First-principles data

* clean InAs(110) surface, Cl atom (bonded to In of the surface) of the adsorbed product of the step TiCl4 → TiCl3* + Cl*, surface coverage 0.64 nm⁻²: r²SCAN+rVV10 (remark: the product may have lower forms) chlorine–indium bond distance to the surface 2.38 Å, vertical distance above the highest heavy atom of the adsorbate-free surface 1.6 Å